{"formula": "bare W(110)", "case": "Mo(CO)6 adsorbed on a full inhibitor layer of pyrrole (bound by pyrrole → C4H4N* + ½ H2; 4.7 per nm²), less one molecule per cell,, 1.48 nm² cell, gas at 10 Pa", "xc": "transition-state theory on optB88-vdW//r²SCAN+rVV10", "remark": "not checked against measurements; with estimated vibrations", "log10 θ_eq of the intact molecule at 250 °C, neglecting reactions": -5.5}
{"formula": "a-HfO2 (6.7 OH/nm²)", "case": "tetrakis(tert-butoxo)hafnium adsorbed on a full inhibitor layer of bis(dimethylamino)dimethylsilane (bound by SiMe2(NMe2)2 + H* → SiC4H12N* + C2H7N; 1.7 per nm²), less one molecule per cell,, 1.19 nm² cell, gas at 10 Pa", "xc": "transition-state theory on rev-vdW-DF2//r²SCAN+rVV10", "remark": "not checked against measurements; crowded by its periodic images; one patch of a glass that a learned potential made; with estimated vibrations", "log10 θ_eq of the intact molecule at 250 °C, neglecting reactions": -6.7}